Calculated properties

Formula	System	Functional	Remark	Intrinsic-atomic-orbital (IAO) charge of O (ground state) [e]
SiO₂/Si(001) stack	added O atom (bonded to 2 Si at 1.64 to 1.65 Å with an angle of 136°; 0.7 Å into the Si from the interface) at a Si dangling bond (backed by three Si, a model of the Pb1 centre) with added O (charge 0; spin moment 1 μB; 0.6 Å into the Si from the interface) in a stack	HSE06	one small model of the interface; the defect has rebonded away from its first site	-0.88
Hf₀.₅Zr₀.₅O₂ (orthorhombic, (100) orientation) on SiO₂ (amorphous)	O atom (bonded to 1 Al at 1.74 Å and 1 Zr at 1.89 Å with an angle of 126°; bonded to the added Al; 0.5 Å into the orthorhombic Hf0.5Zr0.5O2 from the interface) at an O vacancy with 2 Al in place of Hf and Zr beside it (charge -2; 1.0 Å into the orthorhombic Hf0.5Zr0.5O2 from the interface) in a stack	HSE06	one small model of the interface; the alloy is an ordered stand-in	-0.80
amorphous In₂O₃ with an amorphous HfO₂ overlayer	O atom (bonded to 1 H at 0.98 Å and 2 In at 2.15 to 2.18 Å; bonded to the added H; 5.6 Å into the amorphous In2O3 from the interface) at Al on In's site with added H (charge +3; 4.1 Å into the amorphous In2O3 from the interface) in a stack	HSE06	one small model of the interface; includes a wider rearrangement of the stack	-0.73
Si(001)/SiO₂/Hf₀.₅Zr₀.₅O₂ stack	O atom (bonded to 2 Si at 1.63 to 1.65 Å with an angle of 166°; 4.7 Å from the defect's centre; 2.6 Å into the amorphous SiO2 from the Si/SiO2 interface at the channel's lower face) at an O vacancy (charge 0; 0.9 Å into the amorphous Hf0.5Zr0.5O2 from the SiO2/Hf0.5Zr0.5O2 interface nearest the channel's lower face) in a stack	HSE06	one small model of the interface	-0.92